Calculated properties

* WPt5Cu4 [P4/mmm], (101)-oriented surface, 10.9 Å thin film: PBEsol surface energy σ 2.32 J/m^2
* RhPtPd2Ga2 [Pmc21], (110)-oriented surface, 7.2 Å thin film: r2SCAN calculated E_g 0.00 eV
* ZrMoCN [P3]: MS1 electronic density of states near the Fermi level (within about 0.4 eV) 0.445 states/eV per atom
* BaMnIn3 [Pm-3m]: PBEsol calculated E_g 0.00 eV
* AgInSeSO8 [Cm]: HSE06 volume 15.1 Å3/atom
* SrSn2Ge2 [P-3m1]: PET-MAD-S 1.6 (machine-learned potential) volume 28.0 Å3/atom
* BaPdGe [P213]: r2SCAN+D3(BJ) heat of formation -0.82 eV/atom
* double perovskite Ca2AlNbO6, (010)-oriented surface, 8.1 Å thin film: HSE06 mean nearest-neighbour distance 1.946 Å, separation of the film's two opposite outermost atomic planes 7.357 Å, minimum distance between any two atoms 1.751 Å
* RuGa2Al6 [P31m], neutral Al on the Ga site, 27-atom supercell: PBEsol electronic density of states near the Fermi level (within about 0.4 eV) 0.297 states/eV per atom
* Y6As5S [C2/m], Gd-on-Y substitution (site 2 of 2), sublattice concentration 1/18: PBEsol electronic density of states near the Fermi level (within about 0.4 eV) 0.202 states/eV per atom, spin polarisation near the Fermi level -10.85 %, total spin moment per cell 6.955 μ_B, highest spin moment of any atom 6.936 μ_B
* Ti2NbIn [Cmcm], (001)-oriented surface, 4.7 Å thin film: HSE06 calculated E_g 0.00 eV
* Nb6Mo5Ge [Immm]: r2SCAN+SOC (remark: doubtful: it includes the strain energy of another functional's geometry) heat of formation -0.16 eV/atom
* Hf3Ta2Ga3 [P-31m], neutral vacancy on the Hf sublattice, 48-atom supercell: r2SCAN+SOC electronic density of states near the Fermi level (within about 0.4 eV) 0.605 states/eV per atom
* SrO2 [Immm], (100)-oriented surface, 6.3 Å thin film: SevenNet-0 (machine-learned potential) surface energy σ 0.72 J/m^2
* Mo2S3Te [C2/m], neutral Mo vacancy (next to 4 S and 2 Te), 24-atom cell, from the pure elements: r2SCAN+rVV10 defect formation enthalpy ΔH_f 4.98 eV
* RbSrCl3 [Pnma], (001)-oriented surface, 7.6 Å thin film: r2SCAN electron affinity χ 1.68 eV